First-principles data

[DFT-PBE] Mg4P2Se (space group P4/mmm): density of states within about 0.4 eV of the Fermi energy = 0.396 states/eV per atom
[revPBE+D3(BJ)] Mg3Cu5 (space group C222), neutral Mg monovacancy (V_Mg) (next to 8 Cu and 4 Mg), 32-atom supercell: density of states within about 0.4 eV of the Fermi energy = 0.301 states/eV per atom
[DFT-PBEsol] HfZrNb2O8 (space group I-42m) (remark: doubtful): density of states within about 0.4 eV of the Fermi energy = 0.508 states/eV per atom
[DFT-r2SCAN] eta2-AlCu, Co dopant on a Cu site (Co_Cu) (site 3 of 3), 1/15 substitution: density of states within about 0.4 eV of the Fermi energy = 0.212 states/eV per atom
[optB88-vdW] LaNi4Pt (space group Cmmm): density of states within about 0.4 eV of the Fermi energy = 1.077 states/eV per atom, spin polarization near the Fermi level = -20.46 %, largest local magnetic moment (spin contribution) = 0.283 μB, energy of mixing ΔE_mix (reference states: LaNi5 and LaPt5, both in space group P6/mmm) = -80.34 meV per atom
[DFT-PBE] Hf5Sb4 (space group P6_3/mcm), W dopant on a Hf site (W_Hf) (14-fold site), 1/20 substitution: density of states within about 0.4 eV of the Fermi energy = 0.620 states/eV per atom
[DFT-PBEsol] Ba2CuHgS4 (space group P4/mmm), Ga substituting for Hg, 1 in 4: density of states within about 0.4 eV of the Fermi energy = 0.108 states/eV per atom
[vdW-DF-cx] ordered Hf0.6Zr0.4N (space group C2/m), neutral N monovacancy (V_N) (next to 2 Hf and 4 Zr), 30-atom supercell: density of states within about 0.4 eV of the Fermi energy = 0.325 states/eV per atom
[revPBE] ZnIn2 (space group I4/mcm): density of states within about 0.4 eV of the Fermi energy = 0.436 states/eV per atom
[DFT-PBEsol] AuBe5-type ZrNi5 (remark: doubtful): density of states within about 0.4 eV of the Fermi energy = 1.091 states/eV per atom, spin polarization near the Fermi level = -14.79 %
[DFT-PBE] CoNi3Si8 (space group Fmmm): density of states within about 0.4 eV of the Fermi energy = 0.208 states/eV per atom
[DFT-r2SCAN] ZrGa3 (space group I4/mmm), Al dopant on a Ga site (Al_Ga) (site 2 of 2), 6.67% Al doping: density of states within about 0.4 eV of the Fermi energy = 0.285 states/eV per atom
[PBE+D3(BJ)] HfTiS2Se2 (space group Pm): density of states within about 0.4 eV of the Fermi energy = 0.195 states/eV per atom
[optB88-vdW] ordered Ta0.5Nb0.5S4 (space group P422), Se dopant on a S site (Se_S), 12.5% Se doping: density of states within about 0.4 eV of the Fermi energy = 0.247 states/eV per atom
[optB88-vdW] LaNbGe3 (space group P63/mmc): density of states within about 0.4 eV of the Fermi energy = 0.417 states/eV per atom
[DFT-r2SCAN] Ti2PBr (space group P-6m2), ε_biaxial = +2%, strain plane (0001) in the ordered-cell basis: density of states within about 0.4 eV of the Fermi energy = 0.869 states/eV per atom
[DFT-r2SCAN] Bi3Se4, P dopant on a Se site (P_Se) (6-fold site) in a sheet, 1/16 substitution (remark: doubtful): density of states within about 0.4 eV of the Fermi energy = 0.288 states/eV per atom
[optB88-vdW] NbWS3Se (space group P3m1), As dopant on a S site (As_S) (site 2 of 3), 1/12 substitution (remark: doubtful): density of states within about 0.4 eV of the Fermi energy = 0.501 states/eV per atom
[DFT (LDA)] In2Ga4AsSb5 (space group Pm), Pb dopant on an In site (Pb_In) (next to 4 Sb), 1/4 substitution: density of states within about 0.4 eV of the Fermi energy = 0.139 states/eV per atom
[DFT-PBE] Ni2AuCuSn4 (space group P2/m), Co dopant on a Ni site (Co_Ni) (next to 2 Cu and 6 Sn), 1/8 substitution: density of states within about 0.4 eV of the Fermi energy = 0.455 states/eV per atom
[revPBE] Hf2CO (space group R-3m), Ta dopant on a Hf site (Ta_Hf), 1/14 substitution: density of states within about 0.4 eV of the Fermi energy = 0.276 states/eV per atom
[DFT-PBE] MnRuO3 (space group R3c): density of states within about 0.4 eV of the Fermi energy = 0.478 states/eV per atom, spin polarization near the Fermi level = 70.22 %, largest local magnetic moment (spin contribution) = 3.006 μB
[DFT-PBE] ReMn5Pt2 (space group P4/mmm): density of states within about 0.4 eV of the Fermi energy = 0.847 states/eV per atom, spin polarization near the Fermi level = -11.52 %, largest local magnetic moment (spin contribution) = 3.098 μB
[DFT-r2SCAN] IrCuAl2 (space group Cmme), neutral Cu on the Ir site (Cu_Ir), 32-atom supercell: density of states within about 0.4 eV of the Fermi energy = 0.183 states/eV per atom